At the MACE-MPA-0 (machine-learned potential) level, ordered Mg0.5Hg0.25Zn0.25S (space group #156) shows a lowest optical phonon at the zone centre (negative if imaginary) of 32.24 cm⁻¹.

At the vdW-DF level, TeF6 (space group #229) (at 6 GPa) shows a lowest optical phonon at the zone centre (negative if imaginary) of -137.1 cm⁻¹.

According to MACE-MPA-0 (machine-learned potential), Nb2Ir2In (space group P4/mbm) has a lowest optical phonon at the zone centre (negative if imaginary) of 48.80 cm⁻¹.

At the GFN1-xTB (tight binding) level, Al3PAs2 (space group #119) (on the lattice of Ga3PAs2) shows a lowest optical phonon at the zone centre (negative if imaginary) of 74.07 cm⁻¹.